First-principles data

According to r²SCAN+rVV10, Al4SiC4 in Pnma (temperature: 300, grain: 20) has a mean lattice thermal conductivity with one isotope of each element at 300 K by the Boltzmann equation in r2SCAN of 19.64 W/(m K), a share of the heat-carrying phonons' scattering that is by four-phonon collisions at 300 K by the Boltzmann equation in r2SCAN of 5.0 % and a free path beyond which half of the heat is carried at 300 K by the Boltzmann equation in r2SCAN of 66.6 nm.
According to DFT (r2SCAN), monoclinic BaAl₄O₇ in C2/c (temperature: 300) has a mean lattice thermal conductivity with one isotope of each element at 300 K by the Boltzmann equation in r2SCAN of 6.99 W/(m K), a share of the heat-carrying phonons' scattering that is by four-phonon collisions at 300 K by the Boltzmann equation in r2SCAN of 6.2 % and a free path beyond which half of the heat is carried at 300 K by the Boltzmann equation in r2SCAN of 44.8 nm.